cubic Cs2MgHgF6 (Fm-3m, cubic); PBE0; mean atomic volume 16.8 A^3/atom
monoclinic SrMgVN3 (P2_1, monoclinic); r2SCAN; E_form -1.23 eV/atom
rhombohedral ordered InSe0.5S0.5 (R3m, rhombohedral); HSE06; magnetic moment per atom 0.00 μB per atom
monoclinic Mg2VO3 (C2/m, monoclinic); r²SCAN+U; mean atomic volume 9.6 A^3/atom
LiMnP (Fddd); r²SCAN+rVV10; electron effective mass in the lightest direction 0.77 m₀; heaviest principal electron mass 1.47 m₀; DOS effective mass of electrons mde 0.96 m₀; splitting between the lowest and next conduction bands at the conduction band minimum 0.81 eV; minimum CB to CB+1 separation ΔE_min around the CBM 0.67 eV; energy of the lowest opposite-spin conduction state above the conduction band minimum 0.00 eV
YCrGeO5 (C2/c); r²SCAN+U; magnetic moment per atom 0.00 μB per atom
LaAgSi (I41md); PBE; mean atomic volume 23.9 A^3/atom
monoclinic Li2CdCl4 (C2, monoclinic); r²SCAN+rVV10; mean atomic volume 21.8 A^3/atom
Sr2PdO3 (Immm); PBE; calculated band gap Eg 0.21 eV
HfFeRu4Ge2 (I41/amd); r²SCAN+rVV10; mean atomic volume 14.0 A^3/atom
orthorhombic LiBeN (Pnma, orthorhombic); r²SCAN+rVV10; density 1.93 g/cm³; formation energy ΔEcp relative to the most competing phases 38 meV per atom; E_coh 4.42 eV/atom
cubic beryllium hydride (I-43m, cubic); r2SCAN; magnetic moment per atom 0.00 μB per atom
trigonal TiCu2Zn3 (P-3m1, trigonal); r2SCAN; density 7.53 g/cm³; formation energy ΔEcp relative to the most competing phases 66 meV per atom; E_coh 2.94 eV/atom; DOS(EF) 0.38 per eV per atom
monoclinic CsC8P (C2/m, monoclinic); r2SCAN; calculated minimum direct energy gap 0.59 eV
cubic CsK2Bi (F-43m, cubic); HSE06; calculated minimum direct energy gap 0.87 eV
spinel cadmium indium selenide; DD-r²SCANH with spin-orbit coupling; calculated band gap Eg 1.39 eV [expt.: CdIn2Se4 (α, P-42m): band gap 1.55 eV (indirect, photoconductivity)]